We ran HSE on a near-interface Si dangling bond with three Si back-bonds at SiO2/Si(001) (at a depth of 0.8 Å in the Si from interface 2) (remark: one site in one model; shallow levels aren't counted) and found that its thermodynamically stable charge state with the Fermi level at the Si valence band maximum is 0.00 e and its charge state of lowest formation energy at the Si conduction band minimum is -1 e.